DFT results

When neutral antisite Ru on the Ir sublattice (RuIr) (site 2 of 2) in RuIr3O8 (No. 71) (simulation box of 24 atoms) is calculated with r²SCAN, the average outward relaxation of the first-neighbor shell around the defect is -0.013 Å and the largest displacement of a host atom is 0.018 Å.
When a neutral O-site vacancy (VO) (6-fold site) in Ca6PtO8 (No. 225) (simulation box of 30 atoms) is calculated with HSE, the calculated widest gap in the density of states around E_F is 2.722 eV, the total magnetic moment per cell is 0.000 μ_B and the largest on-site spin moment is 0.000 μ_B.
We ran BEEF-vdW on a neutral O-site vacancy (VO) (site 1 of 2) in La2IrRhP2O2 (No. 115) (simulation box of 32 atoms) and found that its electronic density of states near the Fermi level (within about 0.4 eV) is 0.535 states/eV per atom.
We ran r²SCAN on La6Pd6Ag6Al11Ga (No. 35) and found that its electronic density of states near the Fermi level (within about 0.4 eV) is 0.608 states/eV per atom.
We ran rev-vdW-DF2 on a (110) surface slab of SrCaAuAg (t ≈ 8 Å, outermost Ag atoms replaced with Cu) and found that its electron work function is 2.78 eV.
We ran r2SCAN+D3(BJ)-ATM on P on the Se site (PSe) (site 5 of 5) in Ta2Pt2Se5Te3 (No. 156) (1 out of 20) and found that its ΔE_sub is 0.53 eV.
When Cu on the Ag site (CuAg) (3-fold site) in Ag5Bi2O6 (No. 162) (1 out of 15) is calculated with rev-vdW-DF2, the electronic density of states near the Fermi level (within about 0.4 eV) is 0.333 states/eV per atom, the total magnetic moment per cell is 0.003 μ_B and the largest on-site spin moment is 0.001 μ_B.
When a Li2CdSiS4(100) slab (No. 82) (14.0 Å thin film) is calculated with HISS, the VBM depth below vacuum is 6.77 eV.
When a Hf5VRu4(110) slab (No. 123) (6.8 Å thin film) is calculated with r²SCAN (remark: doubtful), the surface energy γ is 2.30 J m-2.
We ran HSE on a B2CS(110) slab (No. 122) (5.8 Å thin film) and found that its calculated energy gap is 1.82 eV.
We ran LDA on a neutral He interstitial (He_i) in Y2SSe2 (No. 63) (simulation box of 30 atoms) and found that its calculated widest gap in the density of states around E_F is 0.571 eV and its calculated highest occupied to lowest unoccupied eigenvalue gap is 0.571 eV.
When Y3PtPd2Sn3 (P-62m) is calculated with GGA-PBEsol, the C33 is 142.8 GPa, the C44 is 63.74 GPa, the Poisson's ratio (Voigt–Reuss–Hill average) is 0.297, the polycrystalline longitudinal elastic wave velocity v_l is 4.479 km/s, the transverse acoustic velocity v_T in polycrystalline form is 2.405 km/s and the Debye temperature from elastic constants is 289.2 K.
When a neutral Al-site vacancy (VAl) (site 5 of 5) in In2Al5P3Sb4 (No. 8) (42 atoms per supercell, pure elements as reference) is calculated with PET-OMat-S (machine-learned potential), the formation energy E_f is 2.04 eV.
When TiTaNbMn3 (I4/mmm) is calculated with MACE-MPA-0 (machine-learned potential), the heat of formation is -0.26 eV per atom.
We ran optB88-vdW on Sn substituting for Al in RhGa4Al (I4/mcm) (1 in 4) and found that its electronic density of states near the Fermi level (within about 0.4 eV) is 0.352 states/eV per atom.
When the (001) surface of Ni3Cu4 (C2/m) (10.4 Å film) is calculated with GGA-PBEsol, the surface energy γ is 2.23 J m-2.